DFT results

With PET-OMat-S (machine-learned potential), we obtain for Fe₂InTaO₆ (R3) a volume of 12.0 Å³/atom.
With HISS, we obtain for C₆H₈N₁₀O₁₀ (P1̄) (pressure: 6 GPa) a mean electron mass of 3.70 m_e.
Calculations on NaCd₂AlTe₄ (I4̄2m) with r2SCAN meta-GGA yield a bulk modulus of 34 GPa.
With r2SCAN+rVV10, we obtain for HfSe₂ (hafnium diselenide) (R3̄m) a volume of 25.8 Å³/atom.
With r2SCAN meta-GGA, we obtain for Sr2CrTaO6 (P4/mcc) (remark: not the ground state) an onset of strong absorption (10 per μm) of 3.273 eV, a reflectance at 589 nm of 16.28 %, a refractive index at 589 nm of 2.353, an extinction coefficient at 589 nm of 0.002, a refractive index at 193 nm of 1.898 and an extinction coefficient at 193 nm of 1.325.
Calculations on Sr₂Rh₂Co (Immm) with DFT (PBEsol) yield a density of states within about 0.2 eV of the Fermi level of 1.006 states/eV per atom, a spin polarisation near the Fermi level of -43.97 % and a largest spin moment on one atom of 1.558 μB.
With PET-OMat-S (machine-learned potential), we obtain for Ti₂CrIr₂NiIn₂ (P4̄m2) an elastic constant C44 of 80.81 GPa, a Poisson's ratio (Hill average) of 0.368, a longitudinal speed of sound in a polycrystal of 4.022 km/s, a transverse speed of sound in a polycrystal of 1.837 km/s and an elastic Debye temperature of 246.6 K.
Calculations on Ba2Ni3PtP8 (P-4m2) with SevenNet-l3i5 (machine-learned potential) yield a volume of 18.3 Å³/atom.
Calculations on TeSe2 (C2) with DFT-LDA (remark: doubtful: it relaxed to a cell whose proportions differ from the given one's by over 8%) yield a volume of 25.3 Å³/atom.
Calculations on UV₂ (Fd3̄m) ([001] axis strained by +4.5%, remaining dimensions unchanged) with r2SCAN meta-GGA (remark: without LO-TO splitting) yield a top optical phonon of 297 cm-1.
With vdW-DF2, we obtain for TaNi₇ (C2/m) (magnetic ordering: ferromagnetic) (remark: doubtful: the result may owe much to the strain of another method's geometry) a largest spin moment on one atom of 0.220 μB.
Calculations on Cd₄MgHgSe₄Te₂ (Pmm2) (pressure: 3 GPa) with optB88-vdW yield a volume of 30.0 Å³/atom.
Calculations on Mg₂In₃ (R3̄m) with SevenNet-0 (machine-learned potential) yield a lowest optical phonon at the zone centre (negative if imaginary) of 31.48 cm⁻¹.
Calculations on Ru₃ZnSi₂ (P4/mmm) with PET-OMat-S (machine-learned potential) yield a shear modulus (Hill average) of 93.90 GPa, a Young's modulus (Hill average) of 245.2 GPa, an elastic constant C11 of 390.5 GPa, an elastic constant C12 of 138.4 GPa, an elastic constant C13 of 132.0 GPa and an elastic constant C33 of 318.2 GPa.
Calculations on Ba2LaSbO6 (R-3) (-1.5% biaxial strain in the (0001) plane, other dimensions held) with DFT (PBEsol) (remark: without LO-TO splitting) yield a top optical phonon of 741 cm-1.
Calculations on TiCr₂AlC₂ (chromium titanium aluminum carbide) (P6₃/mmc) with MACE-MPA-0 (machine-learned potential) yield an elastic constant C44 of 145.6 GPa, a Poisson's ratio (Hill average) of 0.232, a longitudinal speed of sound in a polycrystal of 8.658 km/s, a transverse speed of sound in a polycrystal of 5.117 km/s and an elastic Debye temperature of 765.8 K.